Simulation summary

Q: What does r2SCAN give for As₂CsF₇ (space group No. 12)?
A: The average volume per atom is 18.5 Å^3/atom.